Calculated properties

Within SCAN, cobalt digermanide in Fm-3m, no. 225 is found to have a V/N of 14.5 Å^3/atom.
Within DFT-LDA, SrAuH3 in R3m (remark: doubtful: it relaxed to a cell whose proportions differ from the given one's by over 8%) is found to have an E_form of -0.45 eV per atom.
NiPtV10 in P-1, no. 2 was studied in MACE-MPA-0 (machine-learned potential), where its Debye temperature from elastic constants equals 389.1 K.
Within HSEsol, As4BeHgSn2 in I-42m, no. 121 is found to have a calculated bandgap energy of 0.50 eV.
Within r2SCAN meta-GGA, BLiSe2 in I-42d, no. 122 (at 3 GPa) is found to have a lattice parameter along the a axis of 5.612 Å, a cell length c of 8.618 Å, a ρ_calc of 4.300 g/cc, a mean NN distance of 2.166 Å, a minimum first-shell distance around Li of 2.493 Å and a largest Li–ligand distance in the first coordination shell of 2.493 Å.
Br3ClORbV in P1, no. 1 was studied in HSE06 hybrid DFT, where its calculated bandgap energy equals 2.10 eV.
Within DFT (PBEsol), AuCoNa2O4 in Cm, no. 8 (remark: doubtful: it relaxed to a cell whose proportions differ from the given one's by over 8%) is found to have an E_form of -1.00 eV per atom.
PtRh2Sc in P4/mmm, no. 123 was studied in r2SCAN+rVV10, where its V/N equals 14.9 Å^3/atom.
Within HSEsol, Ca2MgPd2 in Immm, no. 71 (+0.8% biaxial strain in the (001) plane) is found to have an electronic DOS in a window of about ±0.2 eV centered on the Fermi energy of 0.348 states/eV per atom, a strain energy E_s of 0.924 meV per atom and a half-trace of the in-plane stress tensor (compression negative) of 0.888 GPa.
Within r2SCAN+D3(BJ), CsKNa2Te2 in P4mm is found to have an average ε_∞ of 3.941, a directionally averaged long-wavelength refractive index of 1.985 and an optical birefringence (extraordinary minus ordinary) of -0.019.
Within DFT-LDA, Zr2Mo in Fmmm is found to have an electronic DOS in a window of about ±0.4 eV centered on the Fermi energy of 1.432 states/eV per atom.
Within SevenNet-l3i5 (machine-learned potential), BaCaGe4S10 in P1 is found to have an E_form of -0.70 eV per atom.
Within DFT (PBEsol), Al2BP3 in I-4m2, no. 119 is found to have a V/N of 17.2 Å^3/atom.
Within HSE06 hybrid DFT, PbZrO3 in Imma is found to have a calculated minimum vertical band gap of 3.311 eV.
Within r2SCAN meta-GGA, BCIn2Ir2Ni4 in I4/mmm, no. 139 is found to have an electronic DOS in a window of about ±0.2 eV centered on the Fermi energy of 0.522 states/eV per atom.
6H-silicon carbide (+2.4% biaxial strain in the (0001) plane) was studied in HSE06 hybrid DFT, where its calculated bandgap energy equals 2.81 eV. As measured, unstrained SiC (6H, P63mc) has a band gap of 3.0 eV (298 K).
Within r2SCAN+D3(BJ)-ATM, lithium tetraiodoaluminate in I-4, no. 82 (remark: doubtful: it relaxed to a cell whose proportions differ from the given one's by over 8%) is found to have a V/N of 39.1 Å^3/atom.
Within HSE06 hybrid DFT, Pd2Ta5 in I4/mmm, no. 139 (+2.4% biaxial strain in the (001) plane) is found to have an electronic DOS in a window of about ±0.2 eV centered on the Fermi energy of 0.746 states/eV per atom, a strain energy E_s of 16.94 meV per atom and a half-trace of the in-plane stress tensor (compression negative) of 5.502 GPa.
Ag3Mg2Sc2Zn in P-4m2, no. 115 was studied in r2SCAN meta-GGA, where its room-temperature resistivity equals 18.2 micro-ohm cm.
Within r2SCAN+D3(BJ), Al3GaIn2Sb6 in P31m, no. 157 (remark: doubtful: it includes the strain energy of another functional's geometry) is found to have an E_form of -0.20 eV per atom.
Within TASK, BrF3PdRb2 in Amm2, no. 38 is found to have a calculated bandgap energy of 2.12 eV.
Within HSE06 hybrid DFT, SbSc2Se in P4/mmm, no. 123 is found to have a wavenumber of the lowest-lying optical phonon at the Brillouin zone centre (negative if imaginary) of 64.35 cm-1.
Co3NiPd2Pt2 in C2/m, no. 12 was studied in r2SCAN meta-GGA, where its calculated bandgap energy equals 0.00 eV.
Ca2MgO3 in P-3m1 was studied in PBEsol+SOC, where its hole conductivity effective mass (directional harmonic mean) equals 0.881 mₑ.